crystal	space group	case	theory	remark	formation energy [eV/atom]	experimental value
MgSn3Se4	Pm-3m	-	DFT (PBE)	-	-0.58	-
AlGa₂P₂As	P3m1, no. 156	-	DFT (PBE)	-	-0.46	-
Hf2Ga	I4/mcm	-	TPSS	doubtful: it includes the strain energy of another functional's geometry	-0.45	-
ScInN2	Pmmn	-	DFT-LDA	-	-1.14	-
Mg6SeTe5	P3m1	-	r2SCAN meta-GGA	doubtful: it includes the strain energy of another functional's geometry	-1.11	-
In2Ga2AlP5	Imm2	-	TPSS	doubtful: it includes the strain energy of another functional's geometry	-0.35	-
Si₃GeC₂O₄	C2, no. 5	-	r2SCAN+D3(BJ)	-	-1.52	-
HfSiC2	Cm	-	DFT (PBEsol)	doubtful: it includes the strain energy of another functional's geometry	-0.02	-
CoB	Pnma, no. 62	-	AM05	doubtful: it includes the strain energy of another functional's geometry	-0.51	-
AlSb	F-43m	-	DFT (PBEsol)	-	-0.11	formation enthalpy = -12.034 kcal/mol (298 K)
TiHfTe₁₀	Amm2, no. 38	nanosheet, thickness 1 layer	DFT (PBE)	doubtful: it includes the strain energy of another functional's geometry	-0.45	-
WMoTe4	Cm	sheet, 1 layer	DFT (PBE)	doubtful: it includes the strain energy of another functional's geometry	-0.13	-
AlHf₈Ge₃	P422, no. 89	-	TPSS	doubtful: it includes the strain energy of another functional's geometry	-0.62	-
InCu₂ScO₄	P3̄m1, no. 164	-	DFT (PBE)	-	-1.75	-
TiLiO₂	I4₁/amd, no. 141	-	DFT-LDA	doubtful: it includes the strain energy of another functional's geometry	-3.06	-
AlIn₃CdMgO₈	R3m, no. 160	-	DFT (PBEsol)	-	-1.97	-
BiSbSeTe₂	C2/m, no. 12	-	PBE+D4	-	-0.25	-
CrI₃	-	nanosheet	r2SCAN meta-GGA	doubtful: it includes the strain energy of another functional's geometry	-0.81	-
BiSbAsPO10	P1	-	r2SCAN meta-GGA	doubtful: it includes the strain energy of another functional's geometry	-1.50	-
Cd₂Zn₂TeSe₂S	P2, no. 3	-	DFT (PBEsol)	-	-0.55	-
Al₃Ga₂InP₆	Cm, no. 8	-	revPBE	doubtful: it includes the strain energy of another functional's geometry	-0.49	-
ZrHfBr₈	P2, no. 3	-	PET-OMAD-S+D3(BJ) (machine-learned potential)	-	-1.65	-
ZnBeO₂	I4̄2d, no. 122	-	DFT (PBE)	-	-2.05	-
ZrHf₃Ge₄Si₄	C222, no. 21	-	PET-OMat-S (machine-learned potential)	-	-0.47	-